K$_2$TlUBr$_6$ in #12 by r2SCAN+U => electrons per atom (filled shells, K 3p) 6.0, band centre from the valence band top (filled shells, K 3p) -14.55 eV, electrons per atom (filled shells, Tl 6s) 2.0, band centre from the valence band top (filled shells, Tl 6s) -5.15 eV, electrons per atom (filled shells, Tl 6p) 0.8, electrons per atom (filled shells, U 6d) 1.7
Gd4MgRh in F-43m by r2SCAN meta-GGA => electrons per atom (filled shells, Gd 5d) 2.2, band centre from the Fermi level (filled shells, Gd 5d) -1.43 eV, electrons per atom (filled shells, Gd 4f) 7.0, band centre from the Fermi level (filled shells, Gd 4f) -5.45 eV, electrons per atom (filled shells, Rh 4d) 8.4, band centre from the Fermi level (filled shells, Rh 4d) -2.66 eV
hexagonal Mn$_2$P by r2SCAN meta-GGA => electrons per atom (filled shells, Mn 3d) 5.8, band centre from the Fermi level (filled shells, Mn 3d) -2.49 eV, electrons per atom (filled shells, P 3p) 3.9, band centre from the Fermi level (filled shells, P 3p) -5.11 eV
MgCu2-type BaRh$_2$ by r2SCAN meta-GGA => electrons per atom (filled shells, Ba 5p) 5.9, band centre from the Fermi level (filled shells, Ba 5p) -12.80 eV, electrons per atom (filled shells, Rh 4d) 8.5, band centre from the Fermi level (filled shells, Rh 4d) -1.76 eV
Y$_3$Ru$_2$Ga$_3$ in #63 by r2SCAN meta-GGA => electrons per atom (filled shells, Ga 4p) 2.3, band centre from the Fermi level (filled shells, Ga 4p) -2.39 eV
RuPS in #14 by r2SCAN meta-GGA => electrons per atom (filled shells, Ru 4d) 7.2, band centre from the valence band top (filled shells, Ru 4d) -2.68 eV, electrons per atom (filled shells, P 3p) 3.3, band centre from the valence band top (filled shells, P 3p) -3.67 eV, electrons per atom (filled shells, S 3p) 4.2, band centre from the valence band top (filled shells, S 3p) -4.92 eV
Ca5GaGe2 in I4/mcm by r2SCAN meta-GGA => electrons per atom (filled shells, Ga 4s) 1.7, band centre from the Fermi level (filled shells, Ga 4s) -5.63 eV, electrons per atom (filled shells, Ga 4p) 3.4, band centre from the Fermi level (filled shells, Ga 4p) -0.88 eV, electrons per atom (filled shells, Ge 4s) 1.6, band centre from the Fermi level (filled shells, Ge 4s) -7.93 eV
Hf$_4$SiC$_2$S in #187 by r2SCAN meta-GGA => electrons per atom (filled shells, Hf 5d) 3.0, band centre from the Fermi level (filled shells, Hf 5d) -3.71 eV, electrons per atom (filled shells, Si 3p) 2.8, band centre from the Fermi level (filled shells, Si 3p) -2.94 eV, electrons per atom (filled shells, C 2p) 3.3, band centre from the Fermi level (filled shells, C 2p) -3.82 eV
Ti$_4$GeC$_2$As in #187 by r2SCAN meta-GGA => electrons per atom (filled shells, Ti 3d) 2.8, band centre from the Fermi level (filled shells, Ti 3d) -2.62 eV, electrons per atom (filled shells, Ge 4s) 1.5, band centre from the Fermi level (filled shells, Ge 4s) -8.65 eV, electrons per atom (filled shells, Ge 4p) 2.9, band centre from the Fermi level (filled shells, Ge 4p) -3.00 eV
Nb$_2$Rh$_3$Zn in #123 by r2SCAN meta-GGA => electrons per atom (filled shells, Nb 4d) 4.1, band centre from the Fermi level (filled shells, Nb 4d) -2.58 eV, electrons per atom (filled shells, Rh 4d) 8.3, band centre from the Fermi level (filled shells, Rh 4d) -2.81 eV, electrons per atom (filled shells, Zn 3d) 10, band centre from the Fermi level (filled shells, Zn 3d) -7.07 eV
K$_8$AuI$_4$Br$_3$ in #166 by r2SCAN+rVV10 => electrons per atom (filled shells, Br 4p) 5.8, band centre from the valence band top (filled shells, Br 4p) -1.44 eV
Y$_5$Rh$_4$Pd in #123 by r2SCAN meta-GGA => electrons per atom (filled shells, Y 4d) 2.0, band centre from the Fermi level (filled shells, Y 4d) -2.55 eV, electrons per atom (filled shells, Rh 4d) 8.4, band centre from the Fermi level (filled shells, Rh 4d) -2.48 eV, electrons per atom (filled shells, Pd 4d) 9.3, band centre from the Fermi level (filled shells, Pd 4d) -3.45 eV
C$_{16}$H$_{17}$ClO in #2 by r2SCAN+rVV10 => electrons per atom (filled shells, C 2p) 2.9, band centre from the valence band top (filled shells, C 2p) -4.94 eV, electrons per atom (filled shells, H 1s) 0.7, band centre from the valence band top (filled shells, H 1s) -5.39 eV, electrons per atom (filled shells, O 2p) 4.6, band centre from the valence band top (filled shells, O 2p) -3.62 eV
ZnMnGa$_4$S$_8$ in #81 by r2SCAN meta-GGA => electrons per atom (filled shells, Zn 3d) 10, band centre from the valence band top (filled shells, Zn 3d) -6.24 eV, electrons per atom (filled shells, Mn 3d) 5.3, band centre from the valence band top (filled shells, Mn 3d) -2.20 eV, electrons per atom (filled shells, Ga 4s) 1.0, band centre from the valence band top (filled shells, Ga 4s) -7.66 eV
BaSrIn$_6$ in #25 by r2SCAN meta-GGA => electrons per atom (filled shells, Ba 5p) 5.9, band centre from the Fermi level (filled shells, Ba 5p) -13.97 eV, electrons per atom (filled shells, In 5s) 1.3, band centre from the Fermi level (filled shells, In 5s) -5.13 eV, electrons per atom (filled shells, In 5p) 2.2, band centre from the Fermi level (filled shells, In 5p) -2.72 eV
YMn3B2 in P6/mmm by r2SCAN meta-GGA => electrons per atom (filled shells, Y 4d) 2.2, band centre from the Fermi level (filled shells, Y 4d) -2.43 eV, electrons per atom (filled shells, Mn 3d) 5.7, band centre from the Fermi level (filled shells, Mn 3d) -2.32 eV, electrons per atom (filled shells, B 2p) 2.7, band centre from the Fermi level (filled shells, B 2p) -3.19 eV
CdIn$_2$Br$_4$ in #55 by r2SCAN+rVV10 => electrons per atom (filled shells, Cd 4d) 10, band centre from the valence band top (filled shells, Cd 4d) -8.17 eV, electrons per atom (filled shells, In 5s) 1.9, band centre from the valence band top (filled shells, In 5s) -2.57 eV, electrons per atom (filled shells, In 5p) 0.9, electrons per atom (filled shells, Br 4p) 5.5
C18H17NO in P-1 by r2SCAN+rVV10 => electrons per atom (filled shells, C 2p) 2.8, band centre from the valence band top (filled shells, C 2p) -4.67 eV, electrons per atom (filled shells, H 1s) 0.7, band centre from the valence band top (filled shells, H 1s) -5.48 eV, electrons per atom (filled shells, O 2p) 4.6, band centre from the valence band top (filled shells, O 2p) -2.99 eV
Na$_2$CePaSe$_4$ in #10 by r2SCAN+rVV10 => electrons per atom (filled shells, Se 4p) 4.7, band centre from the Fermi level (filled shells, Se 4p) -3.77 eV
K$_4$LaCe$_3$S$_8$ in #166 by r2SCAN+rVV10 => electrons per atom (filled shells, K 3p) 6.0, band centre from the valence band top (filled shells, K 3p) -14.43 eV, electrons per atom (filled shells, La 5d) 1.7, electrons per atom (filled shells, La 4f) 0.2, band centre from the valence band top (filled shells, La 4f) -2.54 eV, electrons per atom (filled shells, Ce 5d) 1.7
Ti$_2$W$_4$Al$_3$C$_3$ in #15 by r2SCAN meta-GGA => electrons per atom (filled shells, Ti 3d) 2.9, band centre from the Fermi level (filled shells, Ti 3d) -2.83 eV, electrons per atom (filled shells, W 5d) 4.9, band centre from the Fermi level (filled shells, W 5d) -3.81 eV, electrons per atom (filled shells, Al 3p) 2.3, band centre from the Fermi level (filled shells, Al 3p) -3.77 eV
La$_2$YSbO$_7$ in #74 by r2SCAN meta-GGA => electrons per atom (filled shells, Sb 5s) 0.7, band centre from the valence band top (filled shells, Sb 5s) -7.65 eV, electrons per atom (filled shells, Sb 5p) 1.1, band centre from the valence band top (filled shells, Sb 5p) -4.28 eV, electrons per atom (filled shells, O 2p) 4.9, band centre from the valence band top (filled shells, O 2p) -1.85 eV
Ag2Al2Se3S in C2 by r2SCAN meta-GGA => electrons per atom (filled shells, Ag 4d) 9.9, band centre from the valence band top (filled shells, Ag 4d) -2.85 eV, electrons per atom (filled shells, Al 3p) 1.6, electrons per atom (filled shells, Se 4p) 4.7, band centre from the valence band top (filled shells, Se 4p) -2.64 eV, electrons per atom (filled shells, S 3p) 4.8
Sr2As3 in Pnna by r2SCAN+rVV10 => electrons per atom (filled shells, As 4s) 1.8, band centre from the Fermi level (filled shells, As 4s) -10.71 eV, electrons per atom (filled shells, As 4p) 4.0, band centre from the Fermi level (filled shells, As 4p) -2.77 eV